Simulation summary

PBEsol ΔSCF on r2SCAN+rVV10 geometries gives a surface Ga atom (bonded to 3 O, and to O of the adsorbate; 1.5 Å below the adsorbate-free surface's top heavy atom) beside the adsorbed product of the step O-Ta(NtBu)(NEt2)2* + H2O → O-Ta(NtBu)(NEt2)(OH)* + HNEt2 (earlier: Ta(NtBu)(NEt2)3 binds at O-H and loses NEt2 as HNEt2) on amorphous InGaZnO4 with 6.9 OH groups/nm² (adsorbed at an areal density of 0.86/nm²) (remark: its lab check passed, but had no case like this; one small patch, and a learned potential made the glass; the surface is metastable, as it has a lower form; its calibration, in a metal, may not carry over; the product may have lower forms) a core-level Ga 2p3/2 binding energy (from the vacuum level of the adsorbate-free surface, calibrated to one measured line) of 1122.01 eV.
PBEsol ΔSCF on r2SCAN+rVV10 geometries predicts that a Ga atom (bonded to 3 C, and to O of the surface) of intact adsorbed GaEt3 on bare MgO (100) substrate (adsorbed at an areal density of 0.71/nm²) (remark: its lab check passed, but had no case like this; its calibration, in a metal, may not carry over) has a core-level Ga 2p3/2 binding energy (from the vacuum level of the adsorbate-free surface, calibrated to one measured line) of 1120.57 eV.